DFT results

V_P–Si_In in ZB InP (charge 0, atom: In with 3 P at 2.61 to 2.68 Å and 1 In at 3.04 Å, 2.0 Å from the defect) was studied in DFT-r2SCAN (remark: the vacancy's electrons may be shared out unevenly), where its In Bader charge q (ground state) equals 0.60 e and its In Bader charge variation ΔQ with respect to the perfect lattice equals -0.22 e.
Indium interstitial migration in cubic hafnium nitride HfN (Fm-3m) was studied in DFT-r2SCAN, where its Bader atomic charge of indium in the transition-state configuration equals 0.42 e, its local magnetic moment on In in the transition state equals 0 μ_B, its transition-state relaxation volume equals 33.4 Å^3, its minimum In-N distance at the transition state equals 2.10 Å and its minimum In-Hf distance at the transition state equals 2.37 Å.